First-principles data

hcp La (P63/mmc), -1.6% biaxial strain in the (0001) plane by LDA (remark: doubtful) → ΔE vs. the undeformed cell 3.071 meV/atom
CuVAsO6 (Cc) by PBEsol → magnetic moment 0.11 μB/atom
PtNi3GeSi3 (Pm, #6), uniaxial strain ε = +2% along [100] by MACE-MPA-0 (machine-learned potential) → ΔE vs. the undeformed cell 2.071 meV/atom, uniaxial stress (tension positive) 2.463 GPa
AlFeP2S6, atomically thin sheet, uniaxial strain of +2.4% parallel to the shortest primitive vector, no Poisson relaxation by PBEsol → E_vac − E_CBM 4.45 eV